First-principles data

With r2SCAN, we obtain for La$_{10}$Sn$_3$As$_3$ (P$\bar{6}$2m) a net spin magnetisation including spin-orbit coupling of 1.31 μB per formula unit.
With r2SCAN, we obtain for Sc6ZnBi2 (P-62m) a net spin magnetisation including spin-orbit coupling of 6.15 μB per formula unit.
With r2SCAN, we obtain for La$_4$Mg$_7$Sn$_6$ (C2/m) a net spin magnetisation including spin-orbit coupling of 0.48 μB per formula unit.
Calculations on ZrTi$_4$Te$_8$ (R$\bar{3}$m) with r²SCAN+rVV10 yield a net spin magnetisation including spin-orbit coupling of 2.66 μB per formula unit.